DFT results

crystal, space group, system, theory, volume [Å³/atom]
PtTiTe3S, P3m1, -, rVV10, 25.9
RaGa2H6, R3m, -, rVV10, 16.8
CaPbScIn, F-43m, -, MS2, 26.0
TaMn, Pm-3m, -, SCAN+rVV10, 13.8
Ag5Al, P4/mmm, -0.75% uniaxial strain along [100], LDA, 15.8
Tl3BiSe3, R3m, -, PET-OMAD-S (machine-learned potential), 29.3
Ta2WCu, Fm-3m, -, PBEsol, 15.8
RhPt5, Cmmm, -1.5% biaxial strain in the (010) plane, PBEsol, 14.6